MACE-MPA-0+D3(BJ) (machine-learned potential) gives orthorhombic TlCsBrF2 (Imm2, #44) (+2% uniaxial strain parallel to [001]) a strain energy of 0.468 meV atom⁻¹ and a uniaxial stress (tension positive) of 0.270 GPa.

GGA-PBEsol predicts that orthorhombic RuCS (Pmn2_1, #31) (biaxial ε_∥ = -1.2%, (100) plane) has a density of states within about 0.2 eV of the Fermi energy of 0.242 states/eV per atom.

rev-vdW-DF2 gives AlB3N4 (Pm) (+2% uniaxial strain along [100], other dimensions held) an electron effective mass m* of 0.75 m0.

GGA-PBE predicts that orthorhombic Ti2CaBaO6 (Amm2, #38) has a maximum distance from Ba to its first-shell neighbors of 2.945 Å.

GGA-PBE gives cubic AlCuCdNi (F-43m, #216) (same cell size and shape as NiPtCuAl) a mean nearest-neighbor separation of 2.575 Å and a mean distance d_avg of the 8 nearest atoms from the Cd site of 2.575 Å.

HSEsol gives monoclinic Sn2S3Se (Cm, #8) (chemically ordered, Cm) (remark: doubtful: it includes the strain energy of another functional's geometry) an energy difference ΔE with respect to the P2/m ordered configuration of 0.141 meV atom⁻¹.

revPBE predicts that tetragonal NbScBa2O6 (P4/mmm, #123) (remark: doubtful: it includes the strain energy of another functional's geometry) has a formation energy per atom of -2.91 eV atom⁻¹.

WC gives cubic Mn2Cd2O7 (Fd-3m, #227) a V/N of 10.7 Å³ per atom.